DFT results

| Formula | Symmetry | Method | Result |
|---|---|---|---|
| orthorhombic PdY₃ | Pnma | r2SCAN meta-GGA | mean Bader charge (Y) 0.93 e; mean Bader charge (Pd) -2.78 e |
| K3Li2PtF9 | P-3m1 | r2SCAN meta-GGA | mean Bader charge (K) 0.90 e; mean Bader charge (Li) 0.91 e; mean Bader charge (Pt) 1.99 e; mean Bader charge (F) -0.72 e |
| hexagonal Al₂Ac | P6/mmm | r2SCAN meta-GGA | mean Bader charge (Ac) 1.53 e; mean Bader charge (Al) -0.77 e |
| orthorhombic AuAg₂Ca₆ | Immm | r2SCAN meta-GGA | mean Bader charge (Ca) 1.09 e; mean Bader charge (Ag) -1.97 e; mean Bader charge (Au) -2.57 e |